Calculated properties

We ran harmonic transition-state theory on RPBE//rev-vdW-DF2 on the reaction Ru(dmpd)2* → Ru(dmpd)* + dmpd* on Ru(10-15) precovered with 1.2 dmpd per nm² (1.69 nm² cell, dmpd: 2,4-dimethylpentadienyl) (remark: a lower path may have been missed; the saddle is mainly another motion than the bond's breaking; may be too fast, as any rise to the separated fragments isn't counted; DFT didn't follow the whole path) and found that its log10 γ (reaction probability per gas-phase collision with the surface, no blocking by the layer, 300 °C) is -14.3.

We ran harmonic transition-state theory on RPBE//rev-vdW-DF2 on the reaction Mo((CH3)3CN)2Cl2* → Mo((CH3)3CN)Cl2* + (CH3)3CN* on Mo(110) precovered with 9.1 CO per nm² (1.75 nm² cell) (remark: the barrier may be far too high, as the path may not begin at the reactant's lowest pose; the surface itself rearranges; the layer rearranges into a higher form than its reference, and a lower one may exist; any barrier to entering the layer is left out; only an estimate, as no saddle converged; may be too fast, as any rise to the separated fragments isn't counted) and found that its log10 γ (reaction probability per gas-phase collision with the surface, no blocking by the layer, 300 °C) is -37.7.

When the reaction RhCl(CO)2* → RhCl(CO)* + CO* on Rh(111) precovered with 5.0 C2H5 per nm² (1.01 nm² cell) is calculated with harmonic transition-state theory on rev-vdW-DF2 (remark: this method missed its lab check on clean surfaces' barriers; the saddle has no imaginary mode on a rigid slab; may be too fast, as any rise to the separated fragments isn't counted), the log10 γ (reaction probability per gas-phase collision with the surface, no blocking by the layer, 300 °C) is 0.0.

When HCHO* → HCO* + H*, Ir(111), 2.5 Me-amd nm⁻² precoverage (1.61 nm² cell, Me-amd: N,N'-dimethylacetamidinate) is calculated with harmonic transition-state theory on r2SCAN+rVV10//rev-vdW-DF2 (remark: the same calculation in rev-vdW-DF2 missed its lab check on clean surfaces' barriers; any barrier to entering the layer is left out), the log10 γ (reaction probability per gas-phase collision with the surface, no blocking by the layer, 300 °C) is 0.0.